First-principles data

Crystal, Case, Method, Remark, "Infrared intensity (per cell, field normal to the surface) [km/mol]"
Si(001)-(2×1) surface covered with adsorbed hydrogen, "band of the bend of H bonded to Ge and Si (mixed with the bend of GeH bonded to two Si; the lower in wavenumber of 2 such; one mode per cell) at the reacting site after the step H* + H* → H2(g) (with both atoms from the first of two neighbouring top atoms that aren't dimerised (SiH-H and GeH-H); each site atom also has an outer H), 2.4 nm² surface cell", r2SCAN+rVV10, "not checked against measurements; this method's intensities are noisy on Si and Ge, and weak ones by twofold or more; the product may have lower forms", 0.3
hydroxylated (101) face of α-cristobalite SiO2 with 4.9 OH nm⁻² present as single silanols, "band of the torsion of OH bonded to Si (one mode per cell) at the reacting site before the step O-Hf(C5H5)(NMe2)2* → O-HfH(C5H5)(NMe2)* + MeN=CH2 (earlier: HfCp(NMe2)3 binds at O-H and loses NMe2 as HNMe2), 1.6 nm² surface cell", r2SCAN+rVV10, not checked against measurements, 1.6